We ran r²SCAN (Freysoldt) on threefold vacancy beside Ti and Sr in HfO2 at Δμ(O) = −4.5 eV (remark: Fermi level 2 eV below the conduction edge) and found that its E^f is 2.37 eV.